First-principles data

Task: estimate the CCSD(T)//ωB97X-D3(BJ) result for H⁻ formation from gaseous SiH2Cl by electron-induced ion-pair dissociation, leaving SiHCl⁺ (remark: not checked against measurements).
Answer: minimum energy thermochemically required for the reaction at 0 K 10.94 eV

Task: estimate the ωB97M-V//ωB97X-D3(BJ) result for dissociative ionization of gaseous Sn(SiH3) to Sn + SiH3⁺ + 2 e⁻ by electron impact (remark: not checked against measurements; an atom's spin-orbit lowering may be too small).
Answer: minimum energy thermochemically required for the reaction at 0 K 10.16 eV

Task: estimate the PBE0-D3(BJ)//ωB97X-D3(BJ) result for the In⁺ + NH2 + 2e⁻ product channel in the electron ionization of gas-phase In(NH2) (remark: not checked against measurements).
Answer: minimum energy thermochemically required for the reaction at 0 K 8.77 eV

Task: estimate the ωB97M-V//ωB97X-D3(BJ) result for the gas-phase dissociative electron attachment e⁻ + BMe2(OSiH3) → BMe(OSiH3) + CH3⁻ (remark: not checked against measurements).
Answer: minimum energy thermochemically required for the reaction at 0 K 4.37 eV

Task: estimate the r²SCAN-D4//ωB97X-D3(BJ) result for dissociative ionization of gas-phase SiH2=NH by electron impact to give H⁺ + SiHNH + 2e⁻ (parent molecule: silanimine) (remark: not checked against measurements).
Answer: minimum energy thermochemically required for the reaction at 0 K 16.83 eV

Task: estimate the B2GP-PLYP-D3(BJ)//ωB97X-D3(BJ) result for the gas-phase dissociative ionization e⁻ + SiH(NEt2) → Si(NEt2) + H⁺ + 2 e⁻ (remark: not checked against measurements).
Answer: minimum energy thermochemically required for the reaction at 0 K 16.71 eV

Q: What does B2GP-PLYP-D3(BJ)//ωB97X-D3(BJ) give for the gas-phase dissociative ionization e⁻ + Li(MeCp) → Li⁺ + MeCp + 2 e⁻ (remark: not checked against measurements)?
A: The minimum energy thermochemically required for the reaction at 0 K is 8.95 eV.

Q: What does B2GP-PLYP-D3(BJ)//ωB97X-D3(BJ) give for the gas-phase dissociative ionization e⁻ + Rh(thd)(CO) → Rh(CO) + thd⁺ (rearranged) + 2 e⁻ (thd: 2,2,6,6-tetramethyl-3,5-heptanedionato) (remark: not checked against measurements)?
A: The minimum energy thermochemically required for the reaction at 0 K is 9.57 eV.

Task: estimate the r²SCAN-D4//ωB97X-D3(BJ) result for the reaction CF3CH2CHF2(g) + e⁻ → CHF2CH2CF2(g) + F⁻(g) (parent molecule: 1,1,1,3,3-pentafluoropropane) (remark: not checked against measurements).
Answer: minimum energy thermochemically required for the reaction at 0 K 1.95 eV

Q: What does r²SCAN-D4//ωB97X-D3(BJ) give for gas-phase ion-pair production with cation rearrangement (e⁻ + GaH2(NiPr2) → GaH2⁻ + NiPr2⁺ + e⁻) (remark: not checked against measurements)?
A: The minimum energy thermochemically required for the reaction at 0 K is 7.31 eV.

Q: What does CCSD(T)//ωB97X-D3(BJ) give for the gas-phase ion-pair formation e⁻ + NbMe → Nb⁺ + CH3⁻ + e⁻ (remark: not checked against measurements; an atom's spin-orbit lowering may be too small)?
A: The minimum energy thermochemically required for the reaction at 0 K is 9.24 eV.

Task: estimate the B2GP-PLYP-D3(BJ)//ωB97X-D3(BJ) result for dissociative electron ionisation of an isolated Mg(OH)2 molecule into Mg(OH)⁺, neutral OH and 2 outgoing electrons (remark: not checked against measurements).
Answer: minimum energy thermochemically required for the reaction at 0 K 12.09 eV

Task: estimate the r²SCAN-D4//ωB97X-D3(BJ) result for the gas-phase electron-impact dissociative ionization e + ReO2H → ReO2⁺ + H + 2e (remark: not checked against measurements; a ground state's spin is unsure).
Answer: minimum energy thermochemically required for the reaction at 0 K 12.46 eV

Q: What does ωB97M-V//ωB97X-D3(BJ) give for the dissociative (e,2e) reaction of gas-phase MoF5Cl leading to neutral MoF5 and the Cl⁺ ion (remark: not checked against measurements)?
A: The minimum energy thermochemically required for the reaction at 0 K is 14.80 eV.

Task: estimate the PBE0-D3(BJ)//ωB97X-D3(BJ) result for the gas-phase ion-pair formation e⁻ + Ni(C2H4)(CO)2 → Ni(C2H4)(CO)⁻ + CO⁺ + e⁻ (remark: not checked against measurements; the double hybrid and the other functionals disagree).
Answer: minimum energy thermochemically required for the reaction at 0 K 15.16 eV

Task: estimate the ωB97M-V//ωB97X-D3(BJ) result for dissociative electron attachment to gas-phase PdOBr yielding PdO⁻ + Br (remark: not checked against measurements).
Answer: minimum energy thermochemically required for the reaction at 0 K 0.86 eV

Q: What does r²SCAN-D4//ωB97X-D3(BJ) give for the gas-phase ion-pair formation e⁻ + RuCpH(CO)2 → RuH(CO)2⁺ + Cp⁻ + e⁻ (remark: not checked against measurements)?
A: The minimum energy thermochemically required for the reaction at 0 K is 10.26 eV.

Task: estimate the CCSD(T)//ωB97X-D3(BJ) result for the gas-phase dissociative electron attachment e⁻ + WF → W⁻ + F (remark: not checked against measurements).
Answer: minimum energy thermochemically required for the reaction at 0 K 4.24 eV

Task: estimate the PBE0-D3(BJ)//ωB97X-D3(BJ) result for the gas-phase ion-pair formation e⁻ + SiBr(OMe)3 → Si(OMe)3⁺ + Br⁻ + e⁻ (remark: not checked against measurements).
Answer: minimum energy thermochemically required for the reaction at 0 K 7.25 eV

Q: What does ωB97M-V//ωB97X-D3(BJ) give for the gas-phase dissociative electron attachment e⁻ + MoCl3(NEtMe) → MoCl3 + NEtMe⁻ (remark: not checked against measurements)?
A: The minimum energy thermochemically required for the reaction at 0 K is 2.23 eV.

Task: estimate the r²SCAN-D4//ωB97X-D3(BJ) result for the dissociative (e,2e) reaction of gas-phase BClI leading to neutral BCl and the I⁺ ion (remark: not checked against measurements).
Answer: minimum energy thermochemically required for the reaction at 0 K 12.71 eV

Q: What does PBE0-D3(BJ)//ωB97X-D3(BJ) give for the gas-phase ion-pair formation e⁻ + Ru(dmae) → Ru⁻ + dmae⁺ (rearranged) + e⁻ (dmae: 2-dimethylaminoethoxo) (remark: not checked against measurements; a ground state's spin is unsure; an atom's spin-orbit lowering may be too small)?
A: The minimum energy thermochemically required for the reaction at 0 K is 7.21 eV.

Q: What does B2GP-PLYP-D3(BJ)//ωB97X-D3(BJ) give for the gas-phase dissociative electron attachment e⁻ + TeH(SiMe3) → Te(SiMe3)⁻ + H (remark: not checked against measurements)?
A: The minimum energy thermochemically required for the reaction at 0 K is 0.52 eV.

Q: What does PBE0-D3(BJ)//ωB97X-D3(BJ) give for the gas-phase dissociative ionization e⁻ + BMe2(NSi2H6) → BMe(NSi2H6) + CH3⁺ + 2 e⁻ (remark: not checked against measurements)?
A: The minimum energy thermochemically required for the reaction at 0 K is 14.20 eV.